{"formula": "Mg2La2Pd", "sg": "I4/mmm", "case": "+1.5% biaxial strain in the (001) plane", "xc": "r2SCAN+SOC", "mean atomic volume [Å3/atom]": 28}
{"formula": "orthorhombic SnGe5C2", "sg": "#35", "xc": "HSE12s", "mean atomic volume [Å3/atom]": 18}
{"formula": "WVMoCr", "sg": "P4mm", "xc": "hybrid DFT (HSE06)", "density of states N(E) averaged over approximately E_F ± 0.4 eV [states/eV per atom]": 0.442, "alloy formation enthalpy from the P4mm parent compounds WMo2Cr and WV2Cr [meV atom⁻¹]": -48.04}
{"formula": "rhombohedral tantalum monoxide", "sg": "#166", "xc": "r2SCAN+SOC", "density of states N(E) averaged over approximately E_F ± 0.2 eV [states/eV per atom]": 0.403, "Fermi-surface average of v_F [10⁵ m/s]": 7.875}
{"formula": "hexagonal HfPt2Ga", "sg": "#194", "case": "(11-20) biaxial strain, ε_∥ = +1.5%, ε_⊥ = 0", "xc": "HISS", "calculated bandgap energy [eV]": 0.0}
{"formula": "trigonal CuNiIn3", "sg": "#156", "case": "at the lattice parameters of PdNiIn3", "xc": "r2SCAN+rVV10", "density of states N(E) averaged over approximately E_F ± 0.2 eV [states/eV per atom]": 0.239}
{"formula": "monoclinic BaW2S6", "sg": "#12", "xc": "DFT-PBEsol", "E_form [eV per atom]": -0.9}
{"formula": "PtNi3Se6", "sg": "R3", "xc": "hybrid DFT (HSE06)", "E_form [eV per atom]": -0.3}
{"formula": "triclinic Ba4SiGe3O12", "sg": "#1", "xc": "MACE-MPA-0 (machine-learned potential)", "G_Hill [GPa]": 24.89, "modulus of elasticity (Hill average) [GPa]": 63.77, "frequency of the highest optical mode at Γ in the computed cell [cm⁻¹]": 950.5, "alloy formation enthalpy from the P212121 parent compounds BaSiO3 and BaGeO3 [meV atom⁻¹]": 1.943, "Voigt-Reuss-Hill Poisson ratio ν_VRH": 0.281, "isotropic aggregate V_P [km/s]": 4.184}
{"formula": "monoclinic Ba3Sr3AsP2Br3", "sg": "#8", "xc": "PET-MAD-S 1.6 (machine-learned potential)", "E_form [eV per atom]": -1.9}
{"formula": "YAu2Ga2", "sg": "I4/mmm", "xc": "DFT-PBEsol", "density of states N(E) averaged over approximately E_F ± 0.2 eV [states/eV per atom]": 0.447, "direction-averaged ω_p [eV]": 5.927, "ab-plane unscreened plasma frequency [eV]": 6.456, "intraband plasma energy for polarisation parallel to the c axis [eV]": 4.694, "ρ_0λ averaged over transport directions [10⁻¹⁶ Ω m²]": 11.35, "ab-plane ρ × λ [10⁻¹⁶ Ω m²]": 9.678}
{"formula": "cubic Y3Zr", "sg": "#221", "xc": "DFT-PBEsol", "E_form [eV per atom]": 0.1}
{"formula": "CrB-type YGe", "xc": "DFT (LDA)", "density of states N(E) averaged over approximately E_F ± 0.2 eV [states/eV per atom]": 0.524, "Fermi-surface average of v_F [10⁵ m/s]": 4.431}
{"formula": "trigonal CdZn4Te5", "sg": "#156", "case": "biaxial ε_∥ = -1%, (0001) plane", "xc": "PET-OMat-S (machine-learned potential)", "strain energy [meV atom⁻¹]": 1.657, "direction-averaged in-plane stress σ_ip (positive for tension) [GPa]": -0.868}
{"formula": "cubic rhenium trioxide", "case": "uniaxial strain ε = +1% along [111]", "xc": "DFT (r2SCAN)", "a-axis length [angstrom]": 3.750, "density [g/cm3]": 7.375, "⟨d_NN⟩ [angstrom]": 1.875, "min. Re–1NN distance [angstrom]": 1.875, "longest Re bond length in the first coordination shell [angstrom]": 1.875, "strain averaged over the two transverse directions [%]": -0.370, "experimental value": "unstrained ReO3 (cubic, Pm-3m): density 7.424 g/cm³ (293 K, X-ray density); unstrained ReO3 (simple cubic, Pm-3m): a = 3.734 Å"}
{"formula": "Ti2AlC MAX phase", "sg": "P63/mmc", "xc": "PET-OMat-S (machine-learned potential)", "mean atomic volume [Å3/atom]": 14}